Q: What does DFT-r2SCAN give for Ca<sub>4</sub>Mg<sub>3</sub>H<sub>14</sub> (P-62m)?
A: The magnetization M is 0.0 μB per atom.

Task: estimate the DFT-r2SCAN result for GaAlN2 (Pmc21).
Answer: magnetization M 0.0 μB per atom

Q: What does DFT-PBEsol give for Cu<sub>4</sub>O<sub>3</sub> (I4<sub>1</sub>/amd)?
A: The magnetization M is 0.0 μB per atom.

Task: estimate the DFT-r2SCAN result for TiMo<sub>3</sub>Mn<sub>2</sub>B<sub>4</sub> (Amm2).
Answer: magnetization M 0.0 μB per atom